Calculated properties

With HSE06, we obtain for a pair made of a N vacancy defect and a Ga vacancy defect in wurtzite GaN (charge +1, spin 1/2, about C1 symmetry, nucleus: Ga with 4 N at 1.92 to 1.95 Å, 1.92 Å from the atom with the most spin) (remark: the isotropic part lacks core polarization) a gallium-69 hyperfine parameter along the principal axis of weakest coupling of -106 MHz, a gallium-69 hyperfine parameter along the principal axis of second-strongest coupling of -109 MHz and a principal value of A(⁶⁹Ga) with the greatest magnitude of -111 MHz.